F1 Ni1 Sb1(021) slab in Pmmn, NiSb termination above 2 F / r²SCAN / surface energy per unit area: 0.3 J/m²